Cu (Fm3̄m, #225), atomic hydrogen adsorbed on the (100) surface, unreconstructed, with the step along [011], on the vicinal (9 -1 1) surface with terraces 11.4 Å wide, one H per 7.6 Å of step, with H at the step, bonded to 1 Cu of the step's edge and 2 Cu of the step's foot; DFT (PBEsol); height above the unrelaxed step edge: -0.47 Å; offset from the unrelaxed step edge towards the lower terrace: 1.58 Å; shortest H-Cu distance: 1.70 Å
Pt (Fm-3m), adsorbed atomic H on the (111) surface, unreconstructed, with the A step (close-packed, with a square microfacet), on the vicinal (557) surface with terraces 13.6 Å wide, one H per 8.3 Å of step, with H at the step, bonded to 1 Pt of the step's edge; DFT (PBEsol); height above the unrelaxed step edge: 1.44 Å; offset from the unrelaxed step edge towards the lower terrace: 0.10 Å; shortest H-Pt distance: 1.57 Å